Crystal	Space group	Case	Method	Remark	Result
Y2ZnSnN4	Pm	-	PET-OMAD-S (machine-learned potential)	-	ΔHf -0.78 eV atom⁻¹
Mn2Fe3Sn3	Pmmm	-	GGA-PBEsol	-	electronic density of states near the Fermi level (within about 0.2 eV) 0.885 states/eV per atom; DOS spin polarization near EF -19.64 %; highest spin magnetic moment among all atomic sites 2.712 μ_B
ScMo2AlIn3	Cmmm	Cmmm atomic arrangement with 25% mixed pairs	r2SCAN+D3(BJ)	doubtful: it includes the strain energy of another functional's geometry	total-energy difference E − E(ordered Fmm2) -11.98 meV/atom
V4Pt5Pd	P4/mmm	-	HSE	-	electronic density of states near the Fermi level (within about 0.2 eV) 0.450 states/eV per atom